First-principles data

crystal; symmetry; case; theory; remark; WF [eV]; observed
HfSn; R-3m; (11-20) surface, 9.6 Å film; PBE; -; 3.55; -
YB12; Fm-3m; (001) surface, 3.7 Å film; PBE; -; 5.83; YB12 (Fm-3m): work function = 4.6 eV
NbWS₃Se; Cm; 2D sheet, 2 layers; PBE+D3(BJ); doubtful; 5.64; -
Ga2BAsSb2; Imm2; (100) surface, 5.9 Å film; LDA; -; 4.87; -
SrNi₂Ge₂; I4/mmm; (100) surface plane, 8.3 Å film; vdW-DF-C09; -; 3.68; -
CoPdAs; Pnma; (010) surface plane, 7.4 Å film; PBE; -; 4.64; -
Ru₂Al₃; I4/mmm; (001) surface plane, 14.3 Å film; LDA; -; 3.48; -
Sn₂SiC; R3m; (11-20) surface plane, 7.7 Å film; r2SCAN; -; 4.46; -
C38-type MnAlGe; -; (100) surface plane, 7.7 Å film; optB86b-vdW; -; 4.71; -
ordered Ta₀.₅Nb₀.₅N; P-6m2; (11-20) surface plane, 4.4 Å film; PBEsol; -; 4.16; -
ZrTi2O; Cmmm; (100) surface, 11.7 Å film; PBEsol; -; 3.93; -
MnFePtNi; R3m; (11-20) surface, 8.0 Å film; PBEsol; not the ground state; 4.50; -
MnAl; P4/mmm; (110) surface plane, 7.7 Å film; PBEsol; -; 4.60; -
LiC6; P6/mmm; (10-10) surface, 7.5 Å film; MS2; -; 5.70; -
AlNbTe₄; P2/m; 2D sheet, 1 layer; SCAN; -; 4.99; -
rutile VO₂; -; (100) surface plane, 11.5 Å film; revPBE; -; 5.70; VO2 (P21/c): work function = 4.81 eV